Calculated properties

[DFT (r2SCAN)] C₂MgN₃Ti₄ (R3̄m): density = 4.75 g/cm³, E_hull (compound itself excluded from the hull) = 23 meV per atom, E_coh per atom = 6.42 eV per atom, electronic density of states at the Fermi level N(EF) = 0.19 per eV per atom
[DFT (r2SCAN)] BiKO₂ (C2/c): density = 6.09 g/cm³, E_hull (compound itself excluded from the hull) = -42 meV per atom, E_coh per atom = 3.70 eV per atom
[DFT (r2SCAN)] Pt2Ti9N8 (R-3m): density = 7.78 g/cm³, E_hull (compound itself excluded from the hull) = 43 meV per atom, E_coh per atom = 6.58 eV per atom, electronic density of states at the Fermi level N(EF) = 0.50 per eV per atom
[DFT (r2SCAN)] BaP₂Ru₂ (I4/mmm): density = 6.69 g/cm³, E_coh per atom = 5.36 eV per atom, electronic density of states at the Fermi level N(EF) = 0.321 per eV per atom
[DFT (r2SCAN)] Fe3C-type Pt₃Si: density = 17.17 g/cm³, E_hull (compound itself excluded from the hull) = 72 meV per atom, E_coh per atom = 5.96 eV per atom, electronic density of states at the Fermi level N(EF) = 0.23 per eV per atom [experimental value: density 17.19 g/cm³ (β, CFe3 type)]
[DFT (r2SCAN)] KTlSn2O3 (R3): density = 5.45 g/cm³, E_coh per atom = 3.88 eV per atom
[r2SCAN+rVV10] Se₂Sn (Pnma): density = 5.84 g/cm³, E_hull (compound itself excluded from the hull) = 27 meV per atom, E_coh per atom = 3.37 eV per atom [experimental value: Se2Sn (P-3m1): cohesive energy 3.03 eV per atom (heats of formation); Se2Sn (trigonal, P-3m1): density 6.01 g/cm³]
[DFT (r2SCAN)] As₉Nd₁₀O₄₀Si (I4̄): density = 5.40 g/cm³, E_hull (compound itself excluded from the hull) = 25 meV per atom
[DFT (r2SCAN)] Ba₂CoNbO₆ (I4/mmm): density = 6.50 g/cm³, E_hull (compound itself excluded from the hull) = 55 meV per atom, E_coh per atom = 5.91 eV per atom
[r2SCAN+U] GeMoO₁₀V₂ (P2₁): density = 3.51 g/cm³, E_hull (compound itself excluded from the hull) = 23 meV per atom
[DFT (r2SCAN)] Zr5Os4 (I-43m): density = 12.35 g/cm³, E_hull (compound itself excluded from the hull) = 38 meV per atom, E_coh per atom = 7.29 eV per atom, electronic density of states at the Fermi level N(EF) = 0.36 per eV per atom
[r2SCAN+rVV10] AlGaGe₄Ir₄Pd₂Te₆ (P2₁): density = 9.72 g/cm³, E_hull (compound itself excluded from the hull) = 45 meV per atom, E_coh per atom = 4.73 eV per atom
[DFT (r2SCAN)] Ga2GeO5 (P6/m): density = 4.63 g/cm³, E_coh per atom = 4.83 eV per atom [experimental value: Ga2GeO5 (Pnnm): density 4.98 g/cm³]
[DFT (r2SCAN)] C₃Ta₄ (Pm3̄m): density = 14.56 g/cm³, E_hull (compound itself excluded from the hull) = 180 meV per atom, E_coh per atom = 8.34 eV per atom, electronic density of states at the Fermi level N(EF) = 0.51 per eV per atom
[DFT (r2SCAN)] Pt3Sb2 (Ibam), no spin: density = 14.25 g/cm³, E_coh per atom = 4.81 eV per atom, electronic density of states at the Fermi level N(EF) = 0.25 per eV per atom
[r2SCAN+rVV10] KO₆ThTiY (P4/nmm): density = 6.03 g/cm³, E_hull (compound itself excluded from the hull) = 14 meV per atom, E_coh per atom = 6.96 eV per atom
[DFT (r2SCAN)] MgHgS2 (I-42d): density = 4.95 g/cm³, E_hull (compound itself excluded from the hull) = 36 meV per atom, E_coh per atom = 2.94 eV per atom
[DFT (r2SCAN)] Al₁₂O₂₄SnSr₈ (Pm3̄m): density = 2.99 g/cm³, E_hull (compound itself excluded from the hull) = -7 meV per atom, E_coh per atom = 6.02 eV per atom
[r2SCAN+D4] AgCuSb₂Se₄ (P2₁/m): density = 6.04 g/cm³, E_hull (compound itself excluded from the hull) = 15 meV per atom
[r2SCAN+rVV10] Ba₃Bi₃Ge₂H₃O₃ (C2/m): density = 6.16 g/cm³, E_hull (compound itself excluded from the hull) = 173 meV per atom, E_coh per atom = 3.87 eV per atom
[DFT (r2SCAN)] B₁₂Ca₃Si₄ (Cmmm): density = 2.49 g/cm³, E_hull (compound itself excluded from the hull) = 58 meV per atom, E_coh per atom = 5.58 eV per atom, electronic density of states at the Fermi level N(EF) = 0.13 per eV per atom
[r2SCAN+rVV10] (CH₄)₃(S₆) (P1), non-spin-polarized: density = 1.43 g/cm³, E_coh per atom = 3.48 eV per atom
[DFT-PBEsol] CuGe₂Hf₂PS (P4/nmm): density = 9.42 g/cm³, E_hull (compound itself excluded from the hull) = 5 meV per atom, electronic density of states at the Fermi level N(EF) = 0.17 per eV per atom
[DFT (r2SCAN)] ε-CW₂: density = 16.85 g/cm³, E_hull (compound itself excluded from the hull) = 127 meV per atom, E_coh per atom = 7.84 eV per atom, electronic density of states at the Fermi level N(EF) = 0.54 per eV per atom [experimental value: CW2 (hexagonal): cohesive energy 8.44 eV per atom (atomization energy from thermochemical data at 298 K); CW2 (phase not stated): density 17.2 g/cm³ (298 K)]